[CCSD(T)//ωB97X-D3(BJ)] gas-phase dissociative electron attachment e⁻ + TiCl(OMe)2 → Ti(OMe)2⁻ + Cl (remark: not checked against measurements): 0 K thermochemical threshold energy = 4.42 eV
[ωB97M-V//ωB97X-D3(BJ)] gas-phase dissociative ionization e⁻ + Mg(iPr)Cl → MgCl + iPr⁺ + 2 e⁻ (remark: not checked against measurements): 0 K thermochemical threshold energy = 9.48 eV
[B2GP-PLYP-D3(BJ)//ωB97X-D3(BJ)] gas-phase dissociative electron attachment e⁻ + TiF4(OMe2) → TiF4⁻ + Me2O (remark: not checked against measurements): 0 K thermochemical threshold energy = -0.96 eV
[ωB97M-V//ωB97X-D3(BJ)] gas-phase dissociative electron attachment e⁻ + AuMe2(PMe3) → AuMe(PMe3) + CH3⁻ (remark: not checked against measurements): 0 K thermochemical threshold energy = 0.16 eV